Simulation summary

Ba3In2Sn3 (Cmcm); DFT (r2SCAN); ΔH_f: -0.7 eV per atom
CuAgIn4Sb2Se4 (C222); rSCAN (remark: doubtful: it includes the strain energy of another functional's geometry); ΔH_f: -0.4 eV per atom
Ti2V2AlN3 (P6_3/mmc); PET-OMAD-S (machine-learned potential); ΔH_f: -1.4 eV per atom
BaYCo4P4 (P4/mmm); PET-OMat-S (machine-learned potential); ΔH_f: -0.9 eV per atom
LuLi2Ag3 (P-3m1); DFT (r2SCAN); ΔH_f: -0.2 eV per atom
ZrTiFe2H2 (C2/m); DFT (LDA) (remark: doubtful: it includes the strain energy of another functional's geometry); ΔH_f: -0.4 eV per atom
Co2NiCu3 (P3m1); SCAN+rVV10 (remark: doubtful: it includes the strain energy of another functional's geometry); ΔH_f: 0.1 eV per atom
Pd6CuAl2 (Fmmm); DFT (LDA) (remark: doubtful: it includes the strain energy of another functional's geometry); ΔH_f: -0.6 eV per atom
AgBS2 (R3c); PET-MAD-S 1.6 (machine-learned potential); ΔH_f: -0.4 eV per atom
Na2LaSbTe3S (Pm); r2SCAN+D3(BJ)-ATM; ΔH_f: -1.2 eV per atom
CaNiCu4 (P-6m2); DFT (PBEsol); ΔH_f: -0.1 eV per atom
ThRh2B2C (I4/mmm); r2SCAN+SOC (remark: doubtful: it includes the strain energy of another functional's geometry); ΔH_f: -0.8 eV per atom
Hf2SSe3 (Pmn2_1); optB88-vdW (remark: doubtful: it includes the strain energy of another functional's geometry); ΔH_f: -1.5 eV per atom
Fe4Co7Pt3 (P4mm); DFT (PBEsol); ΔH_f: 0.0 eV per atom
Sr4PSbI2 (P2/m); DFT (r2SCAN); ΔH_f: -1.7 eV per atom
Sn6Te4S5 (P1); rev-vdW-DF2; ΔH_f: -0.3 eV per atom